First-principles data

crystal; case; functional; remark; change in adsorption energy from the clean surface (positive if weaker) [eV]
CHOH/Ru(0001) with 1.9 EtCp nm⁻² preadsorbed; slab area 1.59 × 10⁻¹⁴ cm² per cell; r2SCAN+rVV10//rev-vdW-DF2; "the same calculation in rev-vdW-DF2 missed its lab check on clean surfaces; an adsorbed state may be short-lived; the clean surface's cell may differ in width"; 0.10
MoBr4 on Br/Mo(110) at an Br precoverage of 5.3 atoms/nm²; slab area 1.12 × 10⁻¹⁴ cm² per cell; optB88-vdW//rev-vdW-DF2; "the same calculation in rev-vdW-DF2 missed its lab check on clean surfaces; it may split as it lands; an adsorbed state may be short-lived"; 2.83
N(CH3)3 adsorbed on Rh(111) precovered with 11.9 AlF per nm²; 1.01 nm² cell; optB88-vdW//rev-vdW-DF2; "the same calculation in rev-vdW-DF2 missed its lab check on clean surfaces; the search may have missed a lower arrangement of the layer; it binds differently on the clean surface"; 0.85
Cu(acac)2 adsorbed on Al-terminated θ-CuAl2(001) precovered with 1.6 CH3CH(CH2)CH3 per nm²; 1.83 nm² cell, acac: acetylacetonate; rev-vdW-DF2; "this method missed its lab check on clean surfaces; a bond is so stretched that an adsorbate may be little more than its pieces; the layer rearranges into a lower form than its reference; a pose with a barely broken bond is lower; an adsorbed state may be short-lived; it may split as it lands; it binds differently on the clean surface"; 0.00
atomic H adsorbed on Ir(111) precovered with 15.5 Si per nm²; 1.61 nm² cell; optB88-vdW//rev-vdW-DF2; "the same calculation in rev-vdW-DF2 missed its lab check on clean surfaces; the clean surface's cell may differ in width"; 0.45
SiH2I2 adsorbed on the silicon-terminated (112) face of tetragonal MoSi2 already covered with 12.1 oxygen atoms per square nanometer; slab area 1.24 × 10⁻¹⁴ cm² per cell; rev-vdW-DF2; "this method missed its lab check on clean surfaces; the surface itself rearranges; the layer has a lower arrangement that the search missed; may include a further rebuilding of the surface; it binds differently on the clean surface"; -0.09